Compound & Case & Method & Remark & Result \\
\hline
gas-phase reaction MoF → Mo + F & - & PBE0-D3(BJ) & - & bond dissociation enthalpy at 298 K 454.0 kJ/mol; reaction entropy at 298 K and 1 bar 93 J/(mol K) \\
gas-phase reaction Ga(dmamp) → Ga + dmamp & dmamp: 1-dimethylamino-2-methyl-2-propoxo & PBE0-D3(BJ) & not checked against measurements & bond dissociation enthalpy at 298 K 404.3 kJ/mol; reaction entropy at 298 K and 1 bar 140 J/(mol K) \\
the gas-phase reaction SnCl3(dmae) → SnCl3 + dmae & dmae: 2-dimethylaminoethoxo & PBE0-D3(BJ) & not checked against measurements & bond dissociation enthalpy at 298 K 332.7 kJ/mol; reaction entropy at 298 K and 1 bar 217 J/(mol K) \\
the gas-phase reaction SnMe3(NHMe) → SnMe3 + NHMe & - & ωB97M-V//PBE0-D3(BJ) & not checked against measurements & bond dissociation enthalpy at 298 K 289.0 kJ/mol; Gibbs energy of reaction at 298 K and 1 bar 240 kJ/mol; Gibbs energy of reaction at 500 K and 1 bar 206 kJ/mol; Gibbs energy of reaction at 700 K and 1 bar 172 kJ/mol \\
the gas-phase reaction NbF5(PMe3) → NbF5 + PMe3 & - & ωB97M(2)//PBE0-D3(BJ) & not checked against measurements & bond dissociation enthalpy at 298 K 111.6 kJ/mol \\
gas-phase reaction Sc(SiH3)Cl2 → ScCl2 + SiH3 & - & PBE0-D3(BJ) & not checked against measurements & bond dissociation enthalpy at 298 K 222.9 kJ/mol; reaction entropy at 298 K and 1 bar 133 J/(mol K) \\
gas-phase reaction GaMe2(OtBu) → GaMe(OtBu) + Me & - & ωB97M-V//PBE0-D3(BJ) & not checked against measurements & bond dissociation enthalpy at 298 K 311.7 kJ/mol; Gibbs energy of reaction at 298 K and 1 bar 263 kJ/mol; Gibbs energy of reaction at 500 K and 1 bar 230 kJ/mol; Gibbs energy of reaction at 700 K and 1 bar 197 kJ/mol \\
gas-phase reaction B(nPr)Cl2 → BCl2 + nPr & - & ωB97M(2)//PBE0-D3(BJ) & not checked against measurements & bond dissociation enthalpy at 298 K 438.3 kJ/mol \\
gas-phase reaction ZrF4(SMe2) → ZrF4 + Me2S & - & ωB97M(2)//PBE0-D3(BJ) & not checked against measurements & bond dissociation enthalpy at 298 K 70.4 kJ/mol \\
the gas-phase reaction InMe2(OPh) → InMe2 + OPh & - & ωB97M-V//PBE0-D3(BJ) & not checked against measurements & bond dissociation enthalpy at 298 K 284.0 kJ/mol; Gibbs energy of reaction at 298 K and 1 bar 232 kJ/mol; Gibbs energy of reaction at 500 K and 1 bar 193 kJ/mol; Gibbs energy of reaction at 700 K and 1 bar 155 kJ/mol \\
the gas-phase reaction GeMe3(OiPr) → GeMe2(OiPr) + Me & - & PBE0-D3(BJ) & - & bond dissociation enthalpy at 298 K 324.2 kJ/mol; reaction entropy at 298 K and 1 bar 165 J/(mol K) \\
gas-phase reaction ZrCpCl3 → ZrCpCl2 + Cl & - & ωB97M-V//PBE0-D3(BJ) & not checked against measurements & bond dissociation enthalpy at 298 K 457.5 kJ/mol; Gibbs energy of reaction at 298 K and 1 bar 410 kJ/mol; Gibbs energy of reaction at 500 K and 1 bar 379 kJ/mol; Gibbs energy of reaction at 700 K and 1 bar 347 kJ/mol \\
the gas-phase reaction Ag(guan) → Ag + guan & guan: N,N'-diisopropyl-2-dimethylamidoguanidinato & r2SCAN-D4//PBE0-D3(BJ) & not checked against measurements & bond dissociation enthalpy at 298 K 176.6 kJ/mol \\
gas-phase reaction BMe3(NCMe) → BMe3 + MeCN & NCMe: acetonitrile & ωB97M(2)//PBE0-D3(BJ) & this method missed its lab check & bond dissociation enthalpy at 298 K 15.9 kJ/mol \\
gas-phase reaction Ru(CO)4(SMe2) → Ru(CO)3(SMe2) + CO & - & PBE0-D3(BJ) & this method missed its lab check & bond dissociation enthalpy at 298 K 127.8 kJ/mol; reaction entropy at 298 K and 1 bar 152 J/(mol K) \\
gas-phase reaction Ir(thd)(C2H4)2 → Ir(C2H4)2 + thd & thd: 2,2,6,6-tetramethyl-3,5-heptanedionato & ωB97M(2)//PBE0-D3(BJ) & not checked against measurements & bond dissociation enthalpy at 298 K 407.2 kJ/mol \\
gas-phase reaction TeH(NiPr2) → TeH + NiPr2 & - & PBE0-D3(BJ) & not checked against measurements; spin-orbit coupling is treated only roughly & bond dissociation enthalpy at 298 K 155.2 kJ/mol; reaction entropy at 298 K and 1 bar 165 J/(mol K) \\
gas-phase reaction MgCp(OMe) → MgCp + OMe & - & PBE0-D3(BJ) & not checked against measurements & bond dissociation enthalpy at 298 K 365.7 kJ/mol; reaction entropy at 298 K and 1 bar 151 J/(mol K) \\
gas-phase reaction Zn(acac)2(PH3) → Zn(acac)2 + PH3 & acac: acetylacetonato & ωB97M(2)//PBE0-D3(BJ) & not checked against measurements; a ligand is only loosely held & bond dissociation enthalpy at 298 K 10.6 kJ/mol \\
gas-phase reaction Ru(CO)4(PEt3) → Ru(CO)4 + PEt3 & - & ωB97M(2)//PBE0-D3(BJ) & this method missed its lab check & bond dissociation enthalpy at 298 K 209.1 kJ/mol \\
gas-phase reaction Cu(hfac)2(py) → Cu(hfac)2 + pyridine & hfac: hexafluoroacetylacetonato, py: pyridine & ωB97M-V//PBE0-D3(BJ) & this method missed its lab check & bond dissociation enthalpy at 298 K 77.3 kJ/mol; Gibbs energy of reaction at 298 K and 1 bar 31 kJ/mol; Gibbs energy of reaction at 500 K and 1 bar -3 kJ/mol; Gibbs energy of reaction at 700 K and 1 bar -36 kJ/mol \\
gas-phase reaction BH2(NMe2) → BH(NMe2) + H & - & PBE0-D3(BJ) & not checked against measurements & bond dissociation enthalpy at 298 K 426.7 kJ/mol; reaction entropy at 298 K and 1 bar 125 J/(mol K) \\
gas-phase reaction HfF4(SMe2) → HfF4 + Me2S & - & r2SCAN-D4//PBE0-D3(BJ) & not checked against measurements & bond dissociation enthalpy at 298 K 74.5 kJ/mol \\
gas-phase reaction YCp3(thf) → YCp3 + THF & thf: tetrahydrofuran & ωB97M-V//PBE0-D3(BJ) & not checked against measurements & bond dissociation enthalpy at 298 K 69.5 kJ/mol; Gibbs energy of reaction at 298 K and 1 bar 19 kJ/mol; Gibbs energy of reaction at 500 K and 1 bar -16 kJ/mol; Gibbs energy of reaction at 700 K and 1 bar -50 kJ/mol \\
gas-phase reaction SbMe2Et → SbMe2 + Et & - & CCSD(T)//PBE0-D3(BJ) & - & bond dissociation enthalpy at 298 K 236.8 kJ/mol \\
gas-phase reaction AlCl(NMe2)2 → AlCl(NMe2) + NMe2 & - & CCSD(T)//PBE0-D3(BJ) & not checked against measurements & bond dissociation enthalpy at 298 K 384.5 kJ/mol \\
gas-phase reaction Hf(MeCp)(OMe)3 → Hf(MeCp)(OMe)2 + OMe & - & r2SCAN-D4//PBE0-D3(BJ) & not checked against measurements & bond dissociation enthalpy at 298 K 442.5 kJ/mol \\
the gas-phase reaction Hf(NMe2)3(OEt) → Hf(NMe2)2(OEt) + NMe2 & - & ωB97M-V//PBE0-D3(BJ) & not checked against measurements & bond dissociation enthalpy at 298 K 390.0 kJ/mol; Gibbs energy of reaction at 298 K and 1 bar 336 kJ/mol; Gibbs energy of reaction at 500 K and 1 bar 297 kJ/mol; Gibbs energy of reaction at 700 K and 1 bar 260 kJ/mol \\
gas-phase reaction YEtCl2 → YCl2 + Et & - & ωB97M(2)//PBE0-D3(BJ) & not checked against measurements & bond dissociation enthalpy at 298 K 268.2 kJ/mol \\
gas-phase reaction In(vinyl)3 → In(vinyl)2 + vinyl & - & CCSD(T)//PBE0-D3(BJ) & not checked against measurements & bond dissociation enthalpy at 298 K 304.7 kJ/mol \\
gas-phase reaction Fe(Me-amd)3 → Fe(Me-amd)2 + Me-amd & Me-amd: N,N'-dimethylacetamidinato & ωB97M(2)//PBE0-D3(BJ) & not checked against measurements; a ground state's spin is unsure & bond dissociation enthalpy at 298 K 180.5 kJ/mol \\
gas-phase reaction Si(NH2)2(NMe2)2 → Si(NH2)(NMe2)2 + NH2 & - & r2SCAN-D4//PBE0-D3(BJ) & not checked against measurements & bond dissociation enthalpy at 298 K 435.3 kJ/mol \\